Simulation summary

## Ir(111), with a quarter layer of O in fcc hollows (2×2), surface Ir atom (bonded to 9 Ir, and to Si of the adsorbate; 1.2 Å below the adsorbate-free surface's top heavy atom) beside reacted SiH3(NEt2) (split into C4H11NSi (on Ir and O), OH (with O from the slab, with no bond to the surface) and H (on Ir)), coverage 0.98 per nm²
RPBE ΔSCF on r²SCAN+rVV10 geometries results
remark: its lab check passed, but had no case like this; other products may be lower
core-level Ir 4f7/2 binding energy (from the Fermi level, calibrated to one measured line): 60.58 eV
core-level Ir 4f7/2 binding-energy shift (relative to the substrate's own line): -0.23 eV